{"compound": "hexagonal perovskite Ba5O15Ta4", "system": "point defect O_i", "method": "HSE06", "remark": "further charges may be stable", "charge-state transition level (0/-2) referenced to the VBM [eV]": 3.51, "charge-state transition level (0/-2) under the CBM [eV]": 1.02}
{"compound": "Ag6Mo10O33", "space_group": "P-1", "system": "O vacancy, site 2i at 0.11 0.67 0.02, in equilibrium with the phases into which the crystal would decompose", "method": "r²SCAN with HSE06 band edges", "remark": "further charges may be stable", "charge-state +2 formation energy (EF at the VB maximum) [eV]": -1.59, "charge-state +1 formation energy (EF at the VB maximum) [eV]": 0.52, "charge-state 0 formation energy (EF at the VB maximum) [eV]": 2.69}
{"compound": "Bi2Co3S2", "space_group": "C2/m", "method": "r²SCAN+rVV10", "density of states at the Fermi level with spin-orbit coupling [per eV per atom]": 0.34}
{"compound": "monoclinic O2Zr", "system": "nearest-neighbor Vac_Zr–Ti_Zr pair", "method": "HSE06", "remark": "some electrons of Ti_Zr–v_Zr(-5) may be the host's own; Ti_Zr–v_Zr(-5) may not be converged; Ti_Zr–v_Zr can rearrange into a lower defect; v_Zr can rearrange into a lower defect", "Eb (energy released on pairing) for Ti_Zr^{-1} + Vac_Zr^{-4} ⇌ (Ti_Zr-Vac_Zr)^{-5} [eV]": -0.46}
{"compound": "ErHg3(0001) surface", "space_group": "P6_3/mmc", "system": "outermost layer ErHg3, subsurface ErHg3", "method": "r²SCAN", "work function Φ [eV]": 3.93}
{"compound": "chalcopyrite-type GeP2Zn", "system": "point defect Al_Ge, at the defect's most favorable μ limit", "method": "r²SCAN with HSE06 band edges", "charge-state +1 formation energy (EF at the VB maximum) [eV]": 1.42, "charge-state 0 formation energy (EF at the VB maximum) [eV]": 0.79, "charge-state -1 formation energy (EF at the VB maximum) [eV]": 0.82}
{"compound": "double perovskite Ba2MgMoO6", "system": "point defect Vac_O", "method": "DD-RSH-CAM", "remark": "further charges may be stable", "charge-state transition level (+2/+1) referenced to the VBM [eV]": 3.41, "charge-state transition level (+2/+1) under the CBM [eV]": 1.08}
{"compound": "Lu2O3", "space_group": "Ia-3", "method": "r²SCAN", "E_above_hull [meV per atom]": 0.0, "E_coh per atom [eV/atom]": 7.30, "density [g/cm3]": 9.51, "lab value": "density = 9.423 g/cm³ (Mn2O3 type, 293 K, X-ray)"}
{"compound": "AgCr2S4(100) surface", "space_group": "Fd-3m", "system": "outermost layer half a layer of Ag, subsurface 2 S", "method": "r²SCAN", "work function Φ [eV]": 5.61}
{"compound": "Al14Mg13(310) surface", "space_group": "Im-3m", "system": "outermost layer Mg, subsurface Mg2Al2", "method": "r²SCAN", "work function Φ [eV]": 3.72}
{"compound": "SnTbZn(10-14) surface", "space_group": "P6_3/mmc", "system": "outermost layer Zn, subsurface Sn", "method": "r²SCAN", "surface energy σ [J/m²]": 1.07}
{"compound": "ScZr2N2", "space_group": "Immm", "system": "(001) surface, ending in half a plane of Sc over N", "method": "r²SCAN", "shift of the outer Sc atoms toward the vacuum, relative to the slab midplane [Å]": -0.22}
{"compound": "F2Fe2OSe2Sr2(101) surface", "space_group": "I4/mmm", "system": "outermost layer half a layer of Fe, subsurface Se, from the bulk band edges", "method": "r²SCAN", "ionization energy [eV]": 4.13}
{"compound": "C", "space_group": "Fd-3m", "system": "As on C's site next to Sn on C's site", "method": "r²SCAN", "remark": "As_C–Sn_C(0) may not be converged; As_C–Sn_C(-1) may not be converged; at or just beyond a band edge in HSE06", "charge-state transition level (0/-1) referenced to the VBM [eV]": 4.59}
{"compound": "orthorhombic ZnSiN2", "space_group": "Pna21", "system": "N on Zn's site", "method": "HSE06", "charge-state transition level (-1/-2) referenced to the VBM [eV]": 3.66, "charge-state transition level (-1/-2) under the CBM [eV]": 1.17, "charge-state transition level (-2/-3) referenced to the VBM [eV]": 4.06, "charge-state transition level (-2/-3) under the CBM [eV]": 0.77}
{"compound": "hexagonal GaN", "system": "nearest-neighbor Zn_Ga–F_N pair", "method": "HSE06", "magnetic moment (q = +1) [μ_B]": 0, "magnetic moment (q = -1) [μ_B]": 0}
{"compound": "ordered InAs0.75P0.25", "space_group": "Pmm2", "system": "point defect O_P", "method": "DD-RSH-CAM", "charge-state transition level (+1/0) referenced to the VBM [eV]": 0.70, "charge-state transition level (+1/0) under the CBM [eV]": 0.00}
{"compound": "c-In2O3", "system": "nearest-neighbor Zn_In–W_In pair", "method": "HSE06", "Eb (energy released on pairing) for W_In^{+3} + Zn_In^{-1} ⇌ (W_In-Zn_In)^{+2} [eV]": 1.46}
{"compound": "wurtzite OZn", "space_group": "P6_3mc", "system": "nearest-neighbor Li_i–Mg_Zn pair", "method": "HSE06", "magnetic moment (q = +1) [μ_B]": 0}
{"compound": "Bi6In2Sr5(010) surface", "space_group": "Pbam", "system": "outermost layer Sr, subsurface Bi", "method": "r²SCAN+rVV10", "mean tensile surface stress (τ11 + τ22)/2 [N/m]": -0.1}
{"compound": "AsCoS", "space_group": "Pmn2_1", "system": "point defect Vac_S, at the defect's most favorable μ limit", "method": "r²SCAN with HSE06 band edges", "formation energy (EF = Eg/2) [eV]": 2.11}
{"compound": "P2W(021) surface", "space_group": "Cmc2_1", "system": "outermost layer half a layer of P, subsurface P and W and, on the other side, outermost layer half a layer of P, subsurface P and P", "method": "r²SCAN", "averaged surface energy E_surf [J/m²]": 1.64, "average isotropic surface stress (positive = tensile) [N/m]": 3.5}
{"compound": "ordered ZnGe0.5Si0.5N2", "space_group": "I-4", "method": "r²SCAN", "cell volume per atom [Å³/atom]": 10.8}
{"compound": "FInO2Sn", "space_group": "P4mm", "method": "r²SCAN+rVV10", "exfoliation energy normalised by in-plane area [meV Å⁻²]": 68.8, "exfoliation energy [meV per atom]": 217, "exfoliation energy without layer relaxation [meV Å⁻²]": 98.8, "ΔV_vac across the monolayer [eV]": 3.90}
{"compound": "m-HfO2", "system": "point defect Ca_Hf", "method": "PBE0", "remark": "the host may rearrange around Ca_Hf(0)", "metastable charge-state transition level (0/-1) referenced to the VBM [eV]": 1.93}
{"compound": "ordered Sn0.5Ge0.5Te(001) surface", "space_group": "Pnma", "system": "outermost layer Ge, subsurface Te, from the bulk band edges", "method": "HSE06", "CBM depth below vacuum [eV]": 4.07}
{"compound": "zinc blende CSi", "system": "nearest-neighbor B_C–B_C pair", "method": "HSE06", "magnetic moment (q = +1) [μ_B]": 1, "magnetic moment (q = 0) [μ_B]": 0, "magnetic moment (q = -1) [μ_B]": 1, "magnetic moment (q = -2) [μ_B]": 0}
{"compound": "Ca3Zn3Te2O12", "space_group": "Ia-3d", "system": "O vacancy", "method": "DD-RSH-CAM", "remark": "further charges may be stable", "charge-state transition level (+2/+1) referenced to the VBM [eV]": 3.36, "charge-state transition level (+2/+1) under the CBM [eV]": 2.65, "charge-state transition level (+1/0) referenced to the VBM [eV]": 3.56, "charge-state transition level (+1/0) under the CBM [eV]": 2.45}
{"compound": "tetragonal SrHfO3", "space_group": "I4/mcm", "system": "(001) surface, ending in HfO2 over SrO, from the bulk band edges", "method": "r²SCAN", "ionization energy [eV]": 5.72}
{"compound": "beta-O2Se(110) surface", "system": "outermost layer O, subsurface SeO, from the bulk band edges", "method": "HSE06", "CBM depth below vacuum [eV]": 3.30}
{"compound": "stannite-type Cu2HgSnTe4", "system": "point defect Vac_Cu", "method": "r²SCAN+rVV10 with HSE06 band edges", "charge-state transition level (0/-1) referenced to the VBM [eV]": 0.03, "charge-state transition level (0/-1) under the CBM [eV]": 0.36}
{"compound": "ZnSb2O6", "space_group": "P42/mnm", "system": "W on Sb's site", "method": "r²SCAN with HSE06 band edges", "remark": "further charges may be stable", "emission FWHM at room temperature for hole capture in charge state 0 [eV]": 0.58}